1. K2CdCr2O8·2H2O (P-1), CB electrons: HSE06 + spin-orbit coupling absolute Seebeck coefficient S(T = 600 K) at doping level N = 1e+18 cm⁻³ -762 uV/K, absolute Seebeck coefficient S(T = 600 K) at doping level N = 1e+19 cm⁻³ -564 uV/K, absolute Seebeck coefficient S(T = 600 K) at doping level N = 1e+20 cm⁻³ -366 uV/K, absolute Seebeck coefficient S(T = 600 K) at doping level N = 1e+21 cm⁻³ -169 uV/K
2. Ag2Cr2O7 (silver dichromate) (C2/m): DFT (r2SCAN) phonon cutoff frequency 979 1/cm, maximum longitudinal phonon frequency at the Gamma point 975 1/cm, mean phonon frequency 352 1/cm, Debye temp. (from avg. phonon frequency) 676 K, largest gap in the vibrational density of states (VDOS) 305 1/cm, E_ZPE 65.5 meV/atom